crystal & case & method & remark & IR intensity per cell with the field normal to the surface [km/mol] \\
\hline
AlN(10-10) fully covered with Al–NH2 and N–H groups (one adsorbate per top-layer Al or N) & band of the Al-N stretch of NH2 bonded to Al (one mode per cell) at the reacting site after the step N-H* + SiMe3(NMe2) → N-SiMe3* + HNMe2, 0.9 nm² cell & r2SCAN+rVV10 & not checked against measurements; the product may have lower forms & 22 \\